## SnAlMn4Ge (P3m1, trigonal)
r²SCAN results
highest magnetic moment on any atom: 3.62 Bohr magnetons
magnetisation μ0M: 0.00 T
modulus of the electron spin polarization P(EF): 0.00 %
energy by which FM order is favored over the best competing order: -39 meV per magnetic atom

## VSn2O5 (Pc, monoclinic)
r2SCAN+U+rVV10 results
highest magnetic moment on any atom: 1.49 Bohr magnetons
magnetisation μ0M: 0.00 T
energy by which FM order is favored over the best competing order: -3 meV per magnetic atom